Q: What does rev-vdW-DF2 give for the band of the Si-O stretch of OH bonded to Si (the lower in wavenumber of 2 such; one mode per cell) at the reacting site before the step O-H* + O-Ru(EtCp)* → (O)2Ru* + EtCpH (earlier: Ru(EtCp)(dmpd) binds at O-H and loses dmpd as Hdmpd; dmpd = 2,4-dimethylpentadienyl) on amorphous SiO2 with 4.1 OH per nm² (1.5 nm² cell) (remark: such values missed their lab check in r2SCAN+rVV10; one small patch, and a learned potential made the glass)?
A: The vibrational frequency in the harmonic approximation is 876 1/cm.